Simulation summary

With HSE06, we obtain for Ca2TiSiO6 (Fm-3m) a computed energy gap of 4.08 eV.

Calculations on TiScC₂ (No. 166) ([0001] axis strained by +2%, remaining dimensions unchanged) with PBEsol yield a computed energy gap of 0.00 eV.

With LDA, we obtain for WPbS₂Se₂ (No. 10) ([001] axis strained by +1.6%, remaining dimensions unchanged) a computed energy gap of 0.00 eV.

Calculations on alpha-quartz SiO2 (P3121) (-1% biaxial strain in the (0001) plane) with r2SCAN yield a computed energy gap of 6.29 eV. As measured, unstrained SiO2 (α-quartz, P3121) has a band gap of 8.9 eV.